Simulation summary

DFT (r2SCAN) predicts that D022 TaGa<sub>3</sub> has a product of resistivity and electron mean free path along the least favourable axis of 49.3 ×10⁻¹⁶ Ω m².
DFT (r2SCAN) gives Rh<sub>2</sub>Se<sub>3</sub> in Pbcn a product of resistivity and electron mean free path along the least favourable axis of 408 ×10⁻¹⁶ Ω m².